First-principles data

crystal & case & theory & remark & ΔE vs. 0.5 SrTiO$_{3}$ (perovskite) + 0.5 SrHfO$_{3}$ (perovskite) [meV per formula unit] \\
\hline
SrTiO$_{3}$/SrHfO$_{3}$ superlattice (perovskite structure, (110) orientation) & 1:1 cation layers per repeat, no external stress & r²SCAN+rVV10 & not checked against measurements & 86.1 \\